Computed values

HSE06 predicts that 9R-silicon carbide (space group R3m, #160) has a calculated electronic band gap of 3.2 eV. Experimentally, SiC (6H, P63mc) has a band gap of 3.0 eV (300 K).